Au(100) surface carrying 8.9 adsorbed iodine atoms per nm², with no termination before adsorption, 1.34 nm² surface cell
functional: r2SCAN+rVV10
remark: a rebuilt layer, which a real surface needn't reach; from a provisional projection
mean ICOHP of the intact back bonds to Au before the modification (surface Au bonded to 1 I of the added atoms): -0.70 eV
mean ICOHP of the intact back bonds to Au after the modification (surface Au bonded to 1 I of the added atoms): -0.68 eV